DFT results

crystal, symmetry, method, remark, ΔE_mix vs. R-3m NiPt and R-3m NiCu [meV per atom]
Ni3Cu2Pt intermetallic, "C2/m, monoclinic", RPA@PBEsol, doubtful: it includes the strain energy of another functional's geometry, -23.11